Calculated properties

[r2SCAN+rVV10] monoclinic RbAgHgO2 [C2/c, No. 15], without spin polarization: crystallographic density D_x = 6.93 g/cm3, atomization energy per atom = 2.85 eV per atom